First-principles data

r2SCAN on HSE06 geometries gives an interstitial lithium atom next to manganese on the gallium site in gallium nitride GaN (charge 0, spin 5/2, about Cs symmetry, nucleus: Li with 3 N at 1.94 to 1.99 Å, 1 Mn at 2.31 Å and 5 Ga at 2.33 to 2.45 Å, part of the defect, 2.31 Å from the atom with the most spin) a contact hyperfine coupling to the lithium-7 nucleus of 2.25 MHz, an anisotropic ⁷Li hyperfine constant b (A∥ = a + 2b) of 2.35 MHz, a ⁷Li quadrupolar coupling constant CQ of -0.15 MHz and a Voronoi atomic spin population ρ of 0.038 electrons.

DD-PBE0 on HSE06 geometries predicts that sulfur on the oxygen site next to lithium on the gallium site in beta-Ga2O3 (charge +1, spin 1/2, on the Ga site with 4 O at a mean 1.84 Å and the O site with 3 Ga at a mean 1.91 Å, about C1 symmetry, nucleus: Li with 4 O at 1.79 to 2.22 Å, 1 S at 2.47 Å and 1 Ga at 2.50 Å, part of the defect, 2.47 Å from the atom with the most spin) (remark: this charge is never the stable one) has a contact hyperfine coupling to the lithium-7 nucleus of -0.75 MHz, an anisotropic ⁷Li hyperfine constant b (A∥ = a + 2b) of 1.12 MHz, a ⁷Li quadrupolar coupling constant CQ of 0.33 MHz and a Voronoi atomic spin population ρ of -0.001 electrons.